Within HSE06, the Se adatom defect in free-standing monolayer MoS₂ (2H phase) (remark: not checked against measurements) is found to have a formation energy when neutral (from solid Se) of 1.24 eV.